Computed values

We ran HSE06 on a Ga dangling bond with three N back-bonds plus an added H atom near the interface between Si3N4 and GaN(1-100) (0.6 Å from interface 1 on the GaN side) (remark: one site in one model; a lower structure may be missing; not checked against measurements) and found that its H binding energy at fixed charge state q = 0 (free-atom reference, positive = bound) is 3.00 eV, its energy cost of removing the bound H as a free atom with EF at mid-gap of GaN is 1.55 eV and its binding energy relative to an isolated H atom with the Fermi level at the conduction band minimum of GaN (positive = bound) is 3.00 eV.